First-principles data

NiAs-type PtSn in P6₃/mmc, silver at the tin position, 1 in every 16 substituted; r2SCAN; DOS near EF (about ±0.4 eV) 0.347 states/eV per atom
TaNbC in P3m1; MS-B86bl; calculated energy band gap 0.00 eV
Na2YScSe4 in P2/m, neutral Y-on-Na antisite (site 1 of 2), 32-atom cell, from the pure elements; SCAN+rVV10 (remark: doubtful: it includes the strain energy of another functional's geometry); formation energy -0.20 eV
Ir₃ZnGa₂ in P4/mmm, (110)-oriented surface, 6.4 Å thick layer; HSE06; DOS near EF (about ±0.2 eV) 0.387 states/eV per atom
V3Mo in Fm-3m; v2-sregTM; DOS near EF (about ±0.4 eV) 1.408 states/eV per atom
Pd₈Al₇Ir in P1, distant pair; PET-OMAD-S (machine-learned potential) (remark: doubtful: the cell, or its vacuum, may be too small for this result); energy of the pair relative to the two isolated defects 0.087 eV
MgAlGaHfO6 in R3; r2SCAN; electron effective mass m* 0.42 m_0
Ra₂PdO₃ in Immm, (100)-oriented surface, 7.9 Å thick layer; r2SCAN+D3(BJ)-ATM; DOS near EF (about ±0.2 eV) 0.193 states/eV per atom